First-principles data

compound	case	method	remark	result
CH3C(CH)CH2 surface species on an Al3Ta(110) slab with aluminum termination	-	rev-vdW-DF2	-	minimum bond length from adsorbed-species carbon to surface aluminum 2.06 Å; d_max(C-C) within the adsorbate 1.51 Å
Ti(CH3)2Cp2 adsorbed on Al-terminated Al3Ti(110) precovered with 2.7 CH3CH(CH2)CH3 per nm²	1.87 nm² cell	rev-vdW-DF2	the program warned about an electronic state; an adsorbed state may be short-lived; it may split as it lands	minimum bond length from adsorbed-species carbon to surface aluminum 2.10 Å; longest Ti-C bond length in the adsorbate 2.42 Å; d_max(C-C) within the adsorbate 1.42 Å
cyclo[CCHCHCHCH] adsorbed on Al/Sc-terminated Al3Sc(111) precovered with 13.8 Al per nm²	1.16 nm² cell	rev-vdW-DF2	-	minimum bond length from adsorbed-species carbon to surface aluminum 2.01 Å; d_max(C-C) within the adsorbate 1.44 Å; length of the C–H bond in the adsorbed state 1.09 Å
HCN adsorbed on Al-terminated θ-CuAl2(001)	-	rev-vdW-DF2	the surface itself rearranges	minimum bond length from adsorbed-species carbon to surface aluminum 2.01 Å; minimum bond length from adsorbed-species nitrogen to surface aluminum 1.84 Å; length of the C–H bond in the adsorbed state 1.10 Å; length of the C–N bond in the adsorbed state 1.46 Å
CH3C(CH2)CH2 adsorbed on Al/Ni-terminated NiAl(110)	-	rev-vdW-DF2	-	minimum bond length from adsorbed-species carbon to surface aluminum 2.21 Å; d_max(C-C) within the adsorbate 1.50 Å
thiophene adsorbed on bare α-Al2O3(0001)	coverage 0.73 per nm², intact	r2SCAN+rVV10	-	min. d(C–Al), adsorbate C to surface Al 2.26 Å; largest change in d(C–C) from the free to the adsorbed molecule 0.020 Å; largest S-C bond length change upon adsorption -0.013 Å
CH3CCH2 surface species on a RuAl(100) slab with aluminum termination	-	rev-vdW-DF2	-	minimum bond length from adsorbed-species carbon to surface aluminum 2.02 Å; longest C-H bond length in the adsorbate 1.11 Å; d_max(C-C) within the adsorbate 1.51 Å
C2 adsorbed on an aluminum-terminated γ-TiAl(110) slab	-	rev-vdW-DF2	-	minimum bond length from adsorbed-species carbon to surface aluminum 1.90 Å; minimum bond length from adsorbed-species carbon to surface titanium 2.34 Å; internal C-C bond length of the adsorbate 1.28 Å
Ru(acac)2(CO)2 adsorbed on Ru(0001) precovered with 13.2 Al per nm²	1.59 nm² cell, acac: acetylacetonate	rev-vdW-DF2	the surface itself rearranges; the search may have missed a lower arrangement of the layer	minimum bond length from adsorbed-species carbon to surface aluminum 2.04 Å; minimum bond length from adsorbed-species oxygen to surface aluminum 1.81 Å; d_max(C-C) within the adsorbate 1.53 Å; longest Ru-O bond length in the adsorbate 2.20 Å; longest C-O bond length in the adsorbate 1.46 Å; longest Ru-C bond length in the adsorbate 1.91 Å
cyclo-CCHCHCHCH adsorption structure on CoAl(110) with Al/Co surface termination	-	rev-vdW-DF2	-	minimum bond length from adsorbed-species carbon to surface aluminum 1.98 Å; minimum bond length from adsorbed-species carbon to surface cobalt 2.07 Å; d_max(C-C) within the adsorbate 1.47 Å; length of the C–H bond in the adsorbed state 1.09 Å